At the r2SCAN level, CaWO4 [I41/a] shows a conduction-band density of states effective mass of 3.90 m₀, a m*e along the lightest axis of 3.31 m₀, an electron effective mass in the heaviest direction of 6.28 m₀, an interband spacing to the next-higher band at the electron band edge of 0.45 eV, a hole density-of-states effective mass of 6.33 m₀ and a lowest hole effective mass in any crystal direction of 2.23 m₀.